Simulation summary

With LDA, we obtain for Hg₄ZnS₅ (mercury zinc sulfide) [R3m] (remark: doubtful: it includes the strain energy of another functional's geometry) an energy of formation of -0.3 eV/atom.

Calculations on intermetallic Sc₃CoIn₂ [P4/mmm] (-1.2% biaxial strain in the (110) plane) with HSE06 yield a net moment of 0.1 μB/atom.

With MACE-MPA-0 (machine-learned potential), we obtain for Li₂Sn₂BrCl₅ [P1] a lowest optical phonon at the zone centre (negative if imaginary) of 35.41 cm⁻¹.

With r2SCAN, we obtain for Sr₃SSe₂ [P3̄m1] a static permittivity of 11.

Calculations on Nb2Zr4B3C [C2] with HSE06 yield a density of states within about 0.2 eV of the Fermi level of 0.475 states/eV per atom.

With GW (G0W0 from r2SCAN), we obtain for Rb₃NbSeTe₃ [R3m] (+1.2% biaxial strain in the (0001) plane) a calculated smallest direct gap of 2.694 eV.

With PBEsol, we obtain for intermetallic ZrPb [Cmcm] (remark: without LO-TO splitting) a top optical phonon of 186 cm-1.

With PBEsol, we obtain for intermetallic Ca₄PdZn [P4/mmm] a bulk modulus of 30 GPa.